Simulation summary

1. ordered In0.5Ga0.5S0.5Se0.5 [P-6m2, no. 187], substitutional Cd on the Ga site (CdGa), sublattice concentration 1/8: DFT-HSE06 (remark: doubtful: the moment doesn't fit the electron count, so bands are partly filled on this k-mesh) calculated max. energy gap near E_F 0.995 eV, calculated energy separation between the highest filled and lowest empty states 0.000 eV, total spin moment per cell 0.500 μB, highest spin moment of any atom 0.080 μB
2. ordered W0.5Mo0.5Si2 [P4/mmm, no. 123], (101) face, film 5.9 angstroms in thickness: DFT-PBEsol N(E) within ~0.2 eV of E_F 0.642 states/eV per atom
3. YAl2In2N5 [R3m, no. 160], neutral N monovacancy (VN) (next to 6 In), 40-atom cell, chemical potentials of the pure elements: DFT-PBE (remark: doubtful: it includes the strain energy of another functional's geometry) defect formation energy 1.56 eV
4. CuPt-ordered In0.5Al0.5P [R3m, no. 160], (11-20) face, film 8.1 angstroms in thickness: DFT-PBE valence band maximum below the vacuum level 5.54 eV
5. Sr4Li4Al3Sn [P3m1]: LAK (remark: doubtful: it includes the strain energy of another functional's geometry) ΔE_mix vs. P63/mmc SrLiSn and P63/mmc SrLiAl -3.032 meV atom⁻¹
6. Ge3As4 [P-43m], neutral Ge-on-As antisite, 28-atom cell, Ge-rich: PET-OMat-S (machine-learned potential) defect formation energy 0.49 eV
7. GeSb2Se4 [R-3m, no. 166], (10-11) face, film 3.5 angstroms in thickness: DFT-PBE E_vac − E_F 4.77 eV
8. Ga2ScInO6 [P1]: DFT-PBEsol volume per atom 12.0 Å³ per atom
9. ordered Mg0.75Zn0.25O [C2/m, no. 12], (010) face, film 7.6 angstroms in thickness: DFT-HSE06 calculated minimum direct band gap 2.738 eV
10. ordered Sb2Se1.5Te1.25S0.25, 2D sheet: DFT-HSE06 (remark: doubtful: a label or description may not fit the structure that was computed) calculated electronic band gap 0.94 eV
11. ordered Sn0.5Si0.5O2 [C2, no. 5]: rSCAN average electron effective mass 0.61 m_0
12. ordered AlTe0.5Se0.5, 2D sheet: PBEsol+D3(BJ) (remark: doubtful) electron affinity (EA) 3.72 eV
13. cadmium selenide (CdSe), thin (10-10)-oriented layer, slab thickness of about 11 Å: BLYP electron affinity (EA) 4.27 eV
14. berndtite (tin disulfide) [P-3m1, no. 164], 2D sheet, 2-layer-thick film: HSE06@PBE valence band maximum below the vacuum level 7.28 eV [experimental value: SnS2 (P-3m1): ionisation energy = 6.44 eV (single crystal, 300 K, slight surface contamination, possible band bending, XPS)]
15. AgPdMn2As2 [P-4m2, no. 115], (001) face, film 13.0 angstroms in thickness: DFT-PBEsol (remark: not the ground state) specific surface energy 0.75 J/m^2
16. ZrMoTe4 [P21/m, no. 11], neutral Zr monovacancy (VZr), supercell of 24 atoms: DFT (LDA) N(E) within ~0.4 eV of E_F 0.547 states/eV per atom
17. Ge3Si5 [Cm], neutral Si vacancy (site 1 of 5), 32-atom cell, Si-rich: DFT-PBEsol defect formation energy 3.36 eV
18. ordered In0.75Ga0.25P [P3m1, no. 156], neutral P monovacancy (VP) (site 3 of 8), supercell of 48 atoms: PBEsol+D3(BJ) (remark: doubtful: the moment doesn't fit the electron count, so bands are partly filled on this k-mesh) total spin moment per cell 0.556 μB, highest spin moment of any atom 0.055 μB
19. Ni2Ga3 [P-3m1, no. 164], (0001) face, film 9.9 angstroms in thickness: DFT-PBE E_vac − E_F 4.26 eV
20. WTiSe4, 2D sheet: DFT-PBE calculated electronic band gap 0.00 eV
21. CoNiB2 [Amm2, no. 38]: DFT-PBEsol volume per atom 7.7 Å³ per atom
22. ordered Sn0.5Ge0.25Si0.25 [C2/m, no. 12]: RPBE+D3 (remark: doubtful) N(E) within ~0.2 eV of E_F 0.067 states/eV per atom
23. gallium telluride (GaTe), 2D sheet: DFT-PBE length of lattice vector a 4.137 Å, unit-cell parameter b 23.91 Å, distance between the outermost atomic planes 5.462 Å
24. Ge2Sb4SeTe7 [Cm], sheet, 1 layer: DFT-r2SCAN (remark: doubtful) valence band maximum below the vacuum level 4.59 eV